Calculated properties

compound; symmetry; method; result
Ca₂InSn₂; P4/mbm; r²SCAN; "mean Bader charge on calcium atoms 1.36 e; mean Bader charge on indium atoms -0.41 e; mean Bader charge on tin atoms -1.15 e"
Ta₂MnB₂; P4/mbm; r²SCAN; "mean Bader charge on tantalum atoms 1.34 e; mean Bader charge on manganese atoms 0.02 e; mean Bader charge on boron atoms -1.35 e"
Ba2Sr2Au3; I213; r²SCAN; "mean Bader charge on barium atoms 1.15 e; mean Bader charge on strontium atoms 1.32 e; mean Bader charge on gold atoms -1.64 e"
V(C₄O₄)F·2H₂O; P2₁/c; r2SCAN+U+rVV10; "mean Bader charge on vanadium atoms 2.10 e; mean Bader charge on hydrogen atoms 0.66 e; mean Bader charge on carbon atoms 0.87 e; mean Bader charge on oxygen atoms -1.25 e; mean Bader charge on fluorine atoms -0.74 e"
GaHfS; P4/nmm; r²SCAN; "mean Bader charge on gallium atoms -0.54 e; mean Bader charge on hafnium atoms 1.81 e; mean Bader charge on sulfur atoms -1.27 e"
BaLa₂Ag₂Sn₂; R3̄m; r²SCAN; "mean Bader charge on barium atoms 1.31 e; mean Bader charge on lanthanum atoms 1.11 e; mean Bader charge on silver atoms -0.77 e; mean Bader charge on tin atoms -1.00 e"
Rb3AuBi2; C2/c; r2SCAN+rVV10; "mean Bader charge on rubidium atoms 0.73 e; mean Bader charge on gold atoms -0.77 e; mean Bader charge on bismuth atoms -0.71 e"
CrNb₂O₆; C2/c; r2SCAN+U; "mean Bader charge on chromium atoms 1.48 e; mean Bader charge on niobium atoms 2.88 e; mean Bader charge on oxygen atoms -1.21 e"
Ta₂AuZn; P4mm; r²SCAN; "mean Bader charge on tantalum atoms 0.40 e; mean Bader charge on gold atoms -0.77 e; mean Bader charge on zinc atoms -0.04 e"
SnP7; P21/c; r²SCAN; "mean Bader charge on tin atoms 0.81 e; mean Bader charge on phosphorus atoms -0.12 e"
La₃Zn₂Ga; Cmmm; r²SCAN; "mean Bader charge on lanthanum atoms 1.15 e; mean Bader charge on zinc atoms -1.05 e; mean Bader charge on gallium atoms -1.35 e"
Li₂NiW₂O₈; P1̄; r2SCAN+U; "mean Bader charge on lithium atoms 0.91 e; mean Bader charge on nickel atoms 1.42 e; mean Bader charge on tungsten atoms 3.15 e; mean Bader charge on oxygen atoms -1.19 e"